When a neutral Se vacancy in LuGeSe3 [P-31c] is calculated with HSE06+D3, the change in net spin moment caused by a single vacancy is 0.00 μB.